| Formula | Space group | System | Functional | Remark | Result |
|---|---|---|---|---|---|
| ordered Hf₀.₅Ti₀.₅WO₄ | Cmmm | uniaxial strain ∥ [001]: +1%, transverse dimensions constant | r²SCAN+rVV10 | - | average DOS within approximately ±0.4 eV of the Fermi level 0.382 states/eV per atom |
| Sn₂Pt₃Se₁₀ | P3̄m1 | same cell size and shape as Ti₂Pt₃Se₁₀ | vdW-DF-C09 | - | average DOS within approximately ±0.4 eV of the Fermi level 0.195 states/eV per atom |
| Ti₃Mo₃Co₇ | R3m | - | BLYP | - | average DOS within approximately ±0.4 eV of the Fermi level 1.165 states/eV per atom |
| ordered Mo₅Ge₁.₅Si₁.₅ | Fmm2 | ε_[100] = -1.2%, uniaxial | SCAN | - | average DOS within approximately ±0.4 eV of the Fermi level 0.569 states/eV per atom |
| ZrTi₄Nb₃N₈ | R3m | at 10 gigapascals | DFT (LDA) | - | average DOS within approximately ±0.4 eV of the Fermi level 0.378 states/eV per atom |
| Ti3NiSi8 | Cmmm | - | revPBE | - | average DOS within approximately ±0.4 eV of the Fermi level 0.486 states/eV per atom |
| ordered TiW₀.₅Mo₀.₅Te₄ | P6̄m2 | ε_[11̄00] = +0.8%, uniaxial | rev-vdW-DF2 | - | average DOS within approximately ±0.4 eV of the Fermi level 0.415 states/eV per atom; elastic strain energy 0.368 meV atom⁻¹; uniaxial tensile stress (negative in compression) 0.678 GPa |
| NbCo | Pm3̄m | ε_[111] = -0.5%, uniaxial | AM05 | - | average DOS within approximately ±0.4 eV of the Fermi level 1.274 states/eV per atom; maximum atom-resolved spin moment 1.012 Bohr magnetons |
| Hf₂Zr₃TiN₆ | Cm | +0.5% equibiaxial strain in (001) | DFT-PBEsol | - | average DOS within approximately ±0.4 eV of the Fermi level 0.352 states/eV per atom; elastic strain energy 0.905 meV atom⁻¹; average in-plane stress (tensile positive) 2.752 GPa |
| Nb₄AlC₃ MAX phase | - | - | DFT-PBE | - | average DOS within approximately ±0.4 eV of the Fermi level 0.284 states/eV per atom |
| theta-Al₂Cu | I4/mcm | - | WC | - | average DOS within approximately ±0.4 eV of the Fermi level 0.342 states/eV per atom |
| ordered Hf₀.₅Ti₀.₅Si₂ | P2/c | - | DFT-PBEsol | - | average DOS within approximately ±0.4 eV of the Fermi level 0.338 states/eV per atom |
| W3AlC2 | P63/mmc | +2.25% shear strain between [11-20] and [0001] | DFT (LDA) | - | average DOS within approximately ±0.4 eV of the Fermi level 0.648 states/eV per atom |
| In₂Al₄N₅Sb | P3m1 | at 2 gigapascals | SCAN | - | average DOS within approximately ±0.4 eV of the Fermi level 0.106 states/eV per atom |
| HfSeTe | P2₁/m | - | DFT-PBEsol | - | average DOS within approximately ±0.4 eV of the Fermi level 0.169 states/eV per atom |
| LiMg₁₄Ga | Amm2 | - | DFT-PBE | - | average DOS within approximately ±0.4 eV of the Fermi level 0.384 states/eV per atom |
| NbW₂TiSe₈ | P3m1 | - | DFT (r2SCAN) | - | average DOS within approximately ±0.4 eV of the Fermi level 0.303 states/eV per atom |
| ScB₃P₄ | Amm2 | - | GFN1-xTB (tight binding) | - | average DOS within approximately ±0.4 eV of the Fermi level 0.921 states/eV per atom |
| FeCoNi₂B₄ | Cm | - | LDA (VWN) | - | average DOS within approximately ±0.4 eV of the Fermi level 0.489 states/eV per atom; degree of spin polarisation around E_F -8.28 %; maximum atom-resolved spin moment 0.892 Bohr magnetons |
| TiWCN | P3 | at 2.5 GPa | TPSS | - | average DOS within approximately ±0.4 eV of the Fermi level 0.350 states/eV per atom |
| Fe₂GaO₄ | Imma | -2.4% equibiaxial strain in (001) | DFT-PBE | doubtful | average DOS within approximately ±0.4 eV of the Fermi level 0.507 states/eV per atom; degree of spin polarisation around E_F 4.48 % |
| HfZrTaN₃ | P3m1 | - | r²SCAN+SOC | - | average DOS within approximately ±0.4 eV of the Fermi level 0.347 states/eV per atom |
| hexagonal CuSe | - | ε_[0001] = +1%, uniaxial | DFT-PBEsol | - | average DOS within approximately ±0.4 eV of the Fermi level 0.327 states/eV per atom; elastic strain energy 0.731 meV atom⁻¹; uniaxial tensile stress (negative in compression) 1.274 GPa |
| CuGaSSe | Aem2 | - | DFT-PBE | - | average DOS within approximately ±0.4 eV of the Fermi level 0.064 states/eV per atom; ΔE relative to the I212121 configuration 32.22 meV atom⁻¹ |
| C14 Laves phase NbFe₂ | P6₃/mmc | +2% (0001) biaxial strain, out-of-plane dimension fixed | RPBE | - | average DOS within approximately ±0.4 eV of the Fermi level 1.288 states/eV per atom; degree of spin polarisation around E_F -2.13 %; maximum atom-resolved spin moment 1.960 Bohr magnetons |
| Ni4GeSi3 | P21 | at 4 GPa | DFT-PBE | - | average DOS within approximately ±0.4 eV of the Fermi level 0.305 states/eV per atom |
| TiTa2NbO8 | Immm | +1% uniaxial strain along [100] | DFT-PBEsol | - | average DOS within approximately ±0.4 eV of the Fermi level 0.545 states/eV per atom; elastic strain energy 0.714 meV atom⁻¹; uniaxial tensile stress (negative in compression) 1.974 GPa |
| NbMo₂N₃ | P6₃/mmc | - | DFT-PBE | - | average DOS within approximately ±0.4 eV of the Fermi level 0.449 states/eV per atom |
| La₂CoIn₅Ga₅ | I4̄m2 | - | DFT-PBE | - | average DOS within approximately ±0.4 eV of the Fermi level 0.393 states/eV per atom |
| ordered Hf₀.₅Zr₀.₅VS₄ | P2/m | spin polarisation off | PBE+D3(BJ) | doubtful | average DOS within approximately ±0.4 eV of the Fermi level 0.576 states/eV per atom |
| PdIrSi₂ | Pmm2 | same cell size and shape as PdNiSi₂ | DFT-PBE | doubtful: the average over energy may be far from the value at the Fermi level itself, and can even change the other way | average DOS within approximately ±0.4 eV of the Fermi level 0.340 states/eV per atom |
| Mn₂ZnCuIn₈ | P422 | - | DFT-PBE | - | average DOS within approximately ±0.4 eV of the Fermi level 0.564 states/eV per atom; degree of spin polarisation around E_F -1.29 %; maximum atom-resolved spin moment 3.079 Bohr magnetons |